Simulation summary

With LAK ΔSCF on r²SCAN geometries, we obtain for a Zn atom (neighbours O at 1.86, 1.92 and 1.93 Å; nearest metal Zn at 3.06 Å) in InGaZnO4 in a low-density amorphous state at 5.24 g/cm³ (defect-free, melt-quenched sample 1) (remark: not checked against measurements; a learned potential made the glass) a ΔBE(Zn 2p) relative to the Zn mean in the defect-free film of 0.62 eV.